Computed values

SnSiO4 [Cmmm], +1.2% biaxial strain in the (010) plane by RPBE → E_strain 5.693 meV/atom, average in-plane normal stress (+ tensile, − compressive) 7.004 GPa
Ta3NbC4 [Pmm2], ε_[001] = +1%, uniaxial by GGA-PBE → maximum first-shell Nb–neighbour separation r_max 2.294 Å, ⟨ε⊥⟩ -0.212 %